α-cristobalite SiO2(101) with 4.9 single silanols per nm², N atom (in C16H42N4Zr; bonded to 2 C and Zr; one of 2 alike) of reacted Zr(NEt2)4 (turned into C16H42N4Zr (with H2 from the slab, on O)), coverage 0.61 per nm² by HSE06 ΔSCF on r2SCAN+rVV10 geometries (remark: not checked against measurements; other products may be lower) -> core-level N 1s binding-energy shift (relative to N bonded to 2 C and Zr in gaseous Zr(NEt2)4) 0.87 eV
clean Ru(0001), N atom (bonded to 2 C and Si) of intact adsorbed SiH3(NiPr2), coverage 0.99 per nm² by PBEsol ΔSCF on r2SCAN+rVV10 geometries (remark: not checked against measurements; at best metastable, as a reacted form is lower) -> ΔE_B(N 1s) relative to N bound to 2 C and Si in gaseous SiH3(NiPr2), after adding the work function Φ of the adsorbate-free surface -0.37 eV
wurtzite GaN (P63mc), Ge on Ga's site next to interstitial H, charge 0, atom: N with 3 Ga at 1.98 Å and 1 Ge at 2.02 Å, 2.0 Å from the defect by r2SCAN ΔSCF (remark: such values missed their lab check) -> N 1s core-level shift relative to the perfect crystal 0.19 eV, initial-state contribution to the N 1s core-level shift relative to the perfect crystal 0.34 eV, screening contribution to the N 1s binding-energy shift with respect to the pristine crystal -0.15 eV
β-N4Si3 (P6_3/m), Hf dopant on a Si site (Hf_{Si}), charge 0, atom: N with 3 Si at 1.76 to 1.77 Å and 1 Hf at 2.85 Å, 2.8 Å from the defect by HSE06 ΔSCF on r2SCAN geometries (remark: such values missed their lab check) -> N 1s binding energy shift with respect to the corresponding site in the pristine bulk 0.39 eV, N 1s binding energy minus its site-averaged value in the defect-free lattice 0.49 eV
orthorhombic N2OSi2 (Cmc2_1), B dopant on a Si site (B_{Si}), charge -1, atom: N with 1 B at 1.61 Å and 2 Si at 1.71 Å, 1.6 Å from the defect by PBEsol ΔSCF on r2SCAN geometries (remark: such values missed their lab check) -> N 1s core-level shift relative to the perfect crystal -1.23 eV
hydroxylated monoclinic HfO2(-111), with 2.3 terminal OH and 2.3 bridging OH per nm², N atom (in C2H7N, which has no bond to the surface; bonded to H and 2 C) of reacted Hf(NMe2)4 (split into C6H18HfN3 (on Hf and O) and C2H7N (with H from the slab, with no bond to the surface)), coverage 0.76 per nm² by HSE06 ΔSCF on r2SCAN+rVV10 geometries (remark: not checked against measurements; other products may be lower) -> N 1s XPS peak shift in binding energy, with N bonded to 2 C and one Hf in vapor-phase Hf(NMe2)4 set to zero 1.15 eV
a-InGaZnO4 functionalized with OH at 6.9 groups/nm², N atom (in C6H18N3Si; bonded to 2 C and Si; accepting an H bond from O; one of 3 alike) of reacted SiH(NMe2)3 (split into C6H18N3Si (on O) and H (on Ga)), coverage 0.86 per nm² by HSE06 ΔSCF on r2SCAN+rVV10 geometries (remark: not checked against measurements; one small patch, and a learned potential made the glass; the surface is metastable, as it has a lower form; other products may be lower) -> N 1s BE shift relative to N coordinated to 2 C and one Si in tris(dimethylamino)silane (TDMAS) vapor -0.19 eV
clean Ir(111), N atom (bonded to 2 C and Ti, and to Ir of the surface; one of 3 alike) of intact adsorbed Ti(NMe2)4, coverage 0.98 per nm² by r2SCAN ΔSCF on r2SCAN+rVV10 geometries (remark: not checked against measurements) -> N 1s core-electron binding energy shift (ΔCEBE) referenced to N attached to 2 C and one Ti in gaseous Ti(N(CH3)2)4 after addition of the work function of the surface without adsorbates 1.40 eV, initial-state part of the N 1s shift (relative to N bonded to 2 C and Ti in gaseous Ti(NMe2)4, after adding the adsorbate-free surface's work function) 3.70 eV, final-state (screening) part of the N 1s shift (relative to N bonded to 2 C and Ti in gaseous Ti(NMe2)4, after adding the adsorbate-free surface's work function) -2.30 eV